Simulation summary

Within HSE06, Pb substituting for Ni (Pb_Ni) in 2H-barium nickel trioxide in P6₃/mmc (1 of 6 replaced) is found to have a calculated largest gap near E_F of 3.365 eV and a calculated energy separation between the highest filled and lowest empty states of 3.365 eV.
Within HSE06, the (10-10) surface of Hf6VAs2 in P-62m (6.4 Å film) is found to have a density of states N(E) averaged over approximately E_F ± 0.2 eV of 0.854 states/eV per atom.
N substituting for C (N_C) (next to 3 Mo and 1 W) in trigonal MoW₂SiC₄ in P3m1 (1 of 16 replaced) was studied in r2SCAN, where its lattice parameter a equals 3.122 Å, its c lattice constant equals 11.45 Å, its mean dopant–neighbour distance over the 4 closest atoms equals 1.998 Å and its volume change per atom equals -0.367 %.
monoclinic Ga₅InPAs₅ in Cm was studied in PET-OMat-S (machine-learned potential), where its isotropic aggregate V_S equals 2.686 km/s and its Θ_D (elastic) equals 306.6 K.
Cu substituting for Zn (Cu_Zn) (next to 4 Se) in tetragonal Zn₄SSe₃ in P-4m2 (1 of 16 replaced) was studied in r2SCAN (remark: doubtful), where its total magnetization of the cell equals 0.333 Bohr magnetons and its largest on-site spin moment equals 0.124 Bohr magnetons.
Within r2SCAN, a neutral Ge-on-Pd antisite defect (Ge_Pd) in tetragonal NiPdGe in P4/nmm (24-atom host supercell) (remark: doubtful: the result may have an error that comes from the set-up or the analysis) is found to have an average outward relaxation of the first-neighbor shell around the defect of 0.041 Å.
Within mTASK, trigonal GaNi₄Zr₂Sb (10-10) in P-3m1 (10.7 Å slab) is found to have an electron work function of 2.85 eV.
Within LDA, SrHf7C8 in Fmmm (close pair) is found to have a density of states N(E) averaged over approximately E_F ± 0.4 eV of 0.297 states/eV per atom.